Calculated properties

compound  symmetry  system  theory  substitution energy [eV]
Ga3AlSiO8  Cm  Cl substituting for O (site 2 of 8), 1 in 16  r²SCAN+D3(BJ)  6.20
Rb₂PtTe₂  C2/m  Bi_Pt center, 1 out of 7  PET-OMat-S (machine-learned potential)  0.94
AgCuIn₄  Fmmm  Zn_Cu center, 1 out of 4  MACE-MPA-0 (machine-learned potential)  0.13
TaNbAsP  Cc  Si_As center (site 1 of 2), 1 out of 8  HSE06  0.96
W3Mo3Pt2  P4mm  Pd substituting for Pt (next to 4 Mo and 8 W), 1 in 8  PET-OMat-S (machine-learned potential)  0.76
α-lead dioxide  -  Ge_Pb center, 1 out of 8  PBEsol  -1.90
osbornite (titanium nitride)  -  Ba_Ti center, 1 out of 27  PBEsol  8.78
Mg₂Zn₃SSe₄  Imm2  Cu_Mg center (next to 4 Se), 1 out of 10  HSE06  2.97